Calculated properties

1. amorphous In-Zn oxide (In:Zn = 5:1), O atom (bonded to 2 In and 2 Zn; 3.10 Å from the defect) at an O vacancy holding one H (charge +1; as H on metal; the missing O was bonded to 2 In and 1 Zn; nearest metals Zn at 1.9 Å, In at 2.2 Å, In at 2.6 Å, Zn at 2.7 Å and In at 3.3 Å): LAK on r2SCAN geometries (remark: such values missed their lab check; a learned potential made the glass; includes a lasting rearrangement of the glass) quadrupole coupling C_Q of ¹⁷O -3.34 MHz
2. amorphous In-Ga-Zn oxide (In:Ga:Zn = 2:1:2), O atom (bonded to 2 In and 1 Zn; 3.89 Å from the defect) at two interstitial H from a split H2 (charge 0; as one H on metal and a hydroxyl; the metals nearest to either H are In at 1.9 Å, Zn at 2.4 Å, Zn at 2.4 Å, Zn at 2.5 Å and Zn at 2.5 Å): HSE06 on r2SCAN geometries (remark: such values missed their lab check; a learned potential made the glass) quadrupole coupling C_Q of ¹⁷O -4.72 MHz
3. a-In-Ga-O (cation ratio In:Ga = 2:1), O atom (bonded to 3 In and 1 Ga; 3.17 Å from the defect) at an O vacancy holding two H (charge 0; as two H on metals; the missing O was bonded to 2 In and 2 Ga; nearest metals In at 1.9 Å, Ga at 2.1 Å, In at 2.1 Å, Ga at 2.9 Å and Ga at 3.4 Å): LAK on r2SCAN geometries (remark: such values missed their lab check; a learned potential made the glass; includes a lasting rearrangement of the glass) quadrupole coupling C_Q of ¹⁷O 2.98 MHz
4. amorphous Ga-Zn oxide (Ga:Zn = 1:1), O atom (bonded to 1 Ga and 2 Zn; 3.36 Å from the defect) at interstitial H (charge -1; as H on metal; nearest metals Zn at 1.6 Å, Zn at 2.0 Å, Zn at 3.2 Å, Ga at 3.2 Å and Zn at 3.5 Å): LAK on r2SCAN geometries (remark: such values missed their lab check; a learned potential made the glass; usually not the lowest form at this charge; the sign means little, as η is near 1) quadrupole coupling C_Q of ¹⁷O -4.43 MHz
5. amorphous indium gallium zinc oxide with an atomic ratio of In:Ga:Zn = 1:2:1, O atom (bonded to 2 Ga and 1 Zn; 2.65 Å from the defect) at an O vacancy (charge +2; the missing O was bonded to 2 In, 1 Ga and 1 Zn; nearest metals In at 2.3 Å, In at 2.5 Å, Ga at 2.5 Å, Zn at 2.5 Å and In at 3.3 Å): LAK on r2SCAN geometries (remark: such values missed their lab check; a learned potential made the glass) quadrupole coupling C_Q of ¹⁷O 4.83 MHz
6. non-crystalline InGaZnO4 formed by cooling at 3 kelvin per picosecond, O atom (bonded to 1 In, 1 Ga and 2 Zn at 1.87 to 2.37 Å), quenched, defect-free, sample ID 6: r2SCAN with semicore states (remark: such values missed their lab check; a learned potential made the glass) quadrupole coupling C_Q of ¹⁷O 2.90 MHz
7. a-Ga-Zn-O (cation ratio Ga:Zn = 1:2), O atom (neighbours Zn at 1.93 Å (which has 3 O), Zn at 1.95 Å (4 O), Zn at 1.98 Å (5 O), Zn at 2.01 Å (4 O); 2.67 Å from the defect) at an O vacancy holding one H (charge -1; as H on metal; the missing O was bonded to 1 Ga and 3 Zn; nearest metals Zn at 1.8 Å, Zn at 1.9 Å, Ga at 2.3 Å, Zn at 2.4 Å and Zn at 3.3 Å): DFT-r2SCAN (remark: such values missed their lab check; a learned potential made the glass; metals trap two of the electrons, and in HSE06 such forms are almost never as stable as charge +1; includes a lasting rearrangement of the glass) quadrupole coupling C_Q of ¹⁷O -1.43 MHz, field-gradient asymmetry η 0.21
8. a-In-Ga-O (cation ratio In:Ga = 1:5), O atom (neighbours Ga at 1.79 Å (which has 4 O), In at 2.00 Å (4 O); 2.5 Å from the defect) at an O vacancy (charge +2; the missing O was bonded to 4 Ga; nearest metals Ga at 2.2 Å, Ga at 2.3 Å, Ga at 3.1 Å, Ga at 3.1 Å and Ga at 3.1 Å): LAK on r2SCAN geometries (remark: such values missed their lab check; a learned potential made the glass; includes a lasting rearrangement of the glass) quadrupole coupling C_Q of ¹⁷O -5.84 MHz, field-gradient asymmetry η 0.68